DFT results

When an ordered monolayer of the phosphonic acid C6H6F9O3P (R-PO(OH)2 → RPO3H* + H*, R = 1H,1H,2H,2H-perfluorohexyl, H* on a surface anion) on pristine (110) surface of rutile TiO2 is calculated with rev-vdW-DF2 (remark: not checked against measurements; sensitive to the slab's thickness; a small difference, which magnifies errors), the grafting energy per additional molecule between grafting densities of 2.09 and 2.61 nm⁻² (negative = favourable) is -2.5 eV.
We ran optB88-vdW on rev-vdW-DF2 geometries on an ordered monolayer of the phosphonic acid C10H6F17O3P (R-PO(OH)2 → RPO3H* + H*, R = 1H,1H,2H,2H-perfluorodecyl, H* on a surface anion) on bare monoclinic ZrO2(001) (remark: not checked against measurements; the surface may rebuild to a lower form; a small difference, which magnifies errors; at one density or more, protons moved, so the layer isn't quite the equation's product; at one density or more, includes a rearrangement of the surface) and found that its grafting energy per additional molecule between grafting densities of 2.48 and 3.73 nm⁻² (negative = favourable) is -4.2 eV.
When an ordered monolayer of the phosphonic acid C12H24F3O3P (R-PO(OH)2 → RPO3H* + ½ H2, R = 12,12,12-trifluorododecyl) on bare Ta(110) surface is calculated with r2SCAN+rVV10 on rev-vdW-DF2 geometries (remark: not checked against measurements; a small difference, which magnifies errors), the grafting energy per additional molecule between grafting densities of 3.26 and 3.72 nm⁻² (negative = favourable) is -1.7 eV and the grafting energy per additional molecule between grafting densities of 3.72 and 4.35 nm⁻² (negative = favourable) is -3.8 eV.
When an ordered monolayer of the phosphonic acid C12H11O3P (R-PO(OH)2 → RPO3H* + ½ H2, R = biphenyl-4-yl) on bare Pt(111) is calculated with BEEF-vdW on rev-vdW-DF2 geometries (remark: not checked against measurements; a small difference, which magnifies errors; at one density or more, includes a rearrangement of the surface), the grafting energy per additional molecule between grafting densities of 4.28 and 5.00 nm⁻² (negative = favourable) is 0.8 eV.
When an ordered monolayer of the sulfonic acid C8H18O3S (R-SO3H → RSO3* + H*, R = octyl, H* on a surface anion) on bare hexagonal La2O3(0001) is calculated with r2SCAN+rVV10 on rev-vdW-DF2 geometries (remark: not checked against measurements; a small difference, which magnifies errors; at one density or more, includes a rearrangement of the surface), the grafting energy per additional molecule between grafting densities of 2.99 and 3.74 nm⁻² (negative = favourable) is -3.4 eV and the grafting energy per additional molecule between grafting densities of 3.74 and 4.99 nm⁻² (negative = favourable) is -0.9 eV.
When an ordered monolayer of the alkyne C10H18 (R-C≡CH → RCC* + ½ H2, R = octyl) on bare (110) surface of RuAl is calculated with rev-vdW-DF2 (remark: not checked against measurements; r2SCAN+rVV10's magnetism here may be an artefact; a small difference, which magnifies errors), the grafting energy per additional molecule between grafting densities of 3.19 and 3.99 nm⁻² (negative = favourable) is -3.6 eV and the grafting energy per additional molecule between grafting densities of 3.99 and 5.32 nm⁻² (negative = favourable) is -2.2 eV.
When an ordered monolayer of the phosphonic acid C10H6F17O3P (R-PO(OH)2 → RPO3H* + ½ H2, R = 1H,1H,2H,2H-perfluorodecyl) on bare Ti(0001) surface is calculated with optB88-vdW on rev-vdW-DF2 geometries (remark: not checked against measurements; r2SCAN+rVV10's magnetism here may be an artefact; a small difference, which magnifies errors; at one density or more, a packing with broken molecules is lower, so the layer may not last; at one density or more, without spin, though the layer may be magnetic; at one density or more, a packing that reacted further is lower, so the layer may not last), the grafting energy per additional molecule between grafting densities of 2.69 and 3.37 nm⁻² (negative = favourable) is -4.9 eV.
We ran BEEF-vdW on rev-vdW-DF2 geometries on an ordered monolayer of the thiol C2H6S (R-SH → RS* + H*, R = ethyl, H* on a surface anion) on wurtzite ZnO, clean (10-10) surface (remark: not checked against measurements; a small difference, which magnifies errors) and found that its grafting energy per additional molecule between grafting densities of 2.98 and 3.98 nm⁻² (negative = favourable) is -1.3 eV and its grafting energy per additional molecule between grafting densities of 3.98 and 4.47 nm⁻² (negative = favourable) is -0.9 eV.
When an ordered monolayer of the phosphonic acid C4H11O3P (R-PO(OH)2 → RPO3H* + H*, R = butyl, H* on a surface anion) on bare (100) surface of MgO is calculated with optB88-vdW on rev-vdW-DF2 geometries (remark: not checked against measurements; a small difference, which magnifies errors), the grafting energy per additional molecule between grafting densities of 3.25 and 3.79 nm⁻² (negative = favourable) is -2.0 eV.
We ran rev-vdW-DF2 on an ordered monolayer of the phosphonic acid C6H7O3P (R-PO(OH)2 → RPO3H* + ½ H2, R = phenyl) on bare Ni(111) (remark: not checked against measurements; a small difference, which magnifies errors) and found that its grafting energy per additional molecule between grafting densities of 3.21 and 3.85 nm⁻² (negative = favourable) is -2.5 eV and its grafting energy per additional molecule between grafting densities of 3.85 and 4.81 nm⁻² (negative = favourable) is -1.0 eV.
We ran optB88-vdW on rev-vdW-DF2 geometries on an ordered monolayer of C6H6O (R-OH → RO* + ½ H2, R = phenyl) on bare Ir(111) (remark: not checked against measurements; a thicker slab probably binds a little more strongly; a small difference, which magnifies errors) and found that its grafting energy per additional molecule between grafting densities of 4.49 and 5.24 nm⁻² (negative = favourable) is 0.4 eV.
We ran optB88-vdW on rev-vdW-DF2 geometries on an ordered monolayer of the thiol C6H6S (R-SH → RS* + H*, R = phenyl, H* on a surface anion) on bare (10-10) surface of AlN (remark: not checked against measurements; a small difference, which magnifies errors) and found that its grafting energy per additional molecule between grafting densities of 2.59 and 3.24 nm⁻² (negative = favourable) is -3.0 eV and its grafting energy per additional molecule between grafting densities of 3.24 and 4.32 nm⁻² (negative = favourable) is -3.0 eV.